| compound | system | functional | remark | result |
|---|---|---|---|---|
| slab model of the orthorhombic Pca21 ZrO$_{2}$ (011) surface (free-standing, 12 cation layers) | polar c axis, bare surfaces, positive and negative faces defined by the polarization before relaxation | LDA on r2SCAN+rVV10 geometries | not checked against measurements; the film left that phase as it relaxed, and what it became depends on the search | excess energy per surface area (mean of both faces, relative to the crystal) 1.541 J/m²; energy relative to the bulk monoclinic (P21/c) phase 343.4 meV per cation; vacuum level at the polarization's positive face minus that at its negative face -0.01 eV |
| t-HfO$_{2}$ (001) slab in vacuum (P42/nmc, 6 cation layers) | Miller indices referred to a 3.6 × 3.6 × 5.2 Å cell, 1 HCl adsorbed per 25 Å² surface cell on each side | HSE06 on r2SCAN+rVV10 geometries | not checked against measurements; the film left that phase as it relaxed, and what it became depends on the search | excess energy per surface area (mean of both faces, relative to the crystal and free HCl at 0 K) 0.094 J/m²; energy relative to the bulk monoclinic (P21/c) phase and free HCl at 0 K 179.5 meV per cation; energy change from the bare film (per HCl taken up, negative if favorable) -1.960 eV |